{"compound": "Ba2Au4Ga3Al", "space_group": "P-4m2", "method": "r²SCAN", "enthalpy of formation [eV atom⁻¹]": -0.63}
{"compound": "ScMg2Rh", "space_group": "I4/mmm", "method": "r²SCAN", "Sc 3d orbital occupancy per atom": 2.0, "normalized first moment of the occupied Sc 3d projected density of states about EF [eV]": -2.07, "Rh 4d orbital occupancy per atom": 8.6, "normalized first moment of the occupied Rh 4d projected density of states about EF [eV]": -2.74}
{"compound": "ZrNi5", "space_group": "P6/mmm", "method": "r²SCAN", "Re(ε) at 633 nm": -11, "imaginary relative permittivity (2nk) at 633 nm": 25}
{"compound": "Tl4USe5", "space_group": "I4/m", "method": "HSE06", "theoretical energy band gap [eV]": 1.52}
{"compound": "AlGa2Y6", "space_group": "P-62m, hexagonal", "method": "r²SCAN", "magnetic moment at the Ga site [μ_B]": -0.08, "magnetic moment at the Al site [μ_B]": -0.08}
{"compound": "Np3Na2RbS8", "space_group": "Cm, monoclinic", "method": "r²SCAN+rVV10", "mean atomic volume [A^3/atom]": 28.5}
{"compound": "Sn3MgSr3", "space_group": "C2/m, monoclinic", "method": "r²SCAN", "average Bader volume of Sr [Å³]": 22.7, "average Bader volume of Mg [Å³]": 9.6, "average Bader volume of Sn [Å³]": 50.5}
{"compound": "GaNiS2", "space_group": "R3m, rhombohedral", "method": "r²SCAN", "normalized first moment of the occupied S 3p projected density of states about EF [eV]": -5.22}
{"compound": "PdZnF6", "space_group": "R-3, rhombohedral", "method": "r²SCAN", "bulk modulus B [GPa]": 42}
{"compound": "Hf4AlC2S", "space_group": "P-6m2", "method": "r²SCAN", "theoretical Eg^SOC [eV]": 0.00}
{"compound": "SnZnMgO4", "space_group": "Imma, orthorhombic", "method": "r²SCAN shifted to the HSE06 gap", "refractive index in the long-wavelength limit": 1.85, "clamped-ion dielectric permittivity ε(∞)": 3.42, "optical constant n at 589 nm": 1.88, "birefringence Δn at long wavelengths": 0.037, "birefringence Δn at 589 nm": 0.039, "Abbe value": 35}
{"compound": "ZnCu5Ge", "space_group": "C2/c, monoclinic", "method": "r²SCAN", "interband contribution to ε2 at 0.5 eV": 100, "interband contribution to ε2 at 0.75 eV": 54, "interband contribution to ε2 at 1 eV": 32, "interband contribution to ε2 at 1.25 eV": 21, "interband contribution to ε2 at 1.5 eV": 16, "interband contribution to ε2 at 2 eV": 13}